Calculated properties

Formula	Symmetry	Functional	Remark	ΔH<sub>f</sub> [eV per atom]
triclinic CaMgZn<sub>2</sub>Se<sub>4</sub>	P1, no. 1	vdW-DF3-opt1	doubtful: it includes the strain energy of another functional's geometry	-1.06
orthorhombic Na<sub>3</sub>BrI<sub>2</sub>	Imm2, no. 44	PET-OMAD-S (machine-learned potential)	-	-1.39
Sc5Sb4S	Immm	mBEEF	doubtful: it includes the strain energy of another functional's geometry	-1.18
Zr4VCrN6	C2/m	HSE	doubtful	-1.40
HfZrCoSi2	C2/m	r²SCAN	-	-0.88
Cr4BC	I422	GGA-PBEsol	-	-0.23
trigonal WTiS<sub>2</sub>Se<sub>2</sub>	P3m1, no. 156	rev-vdW-DF2	-	-0.89
tetragonal Fe<sub>4</sub>CoAs<sub>4</sub>	I4/m, no. 87	GGA-PBEsol	-	-0.22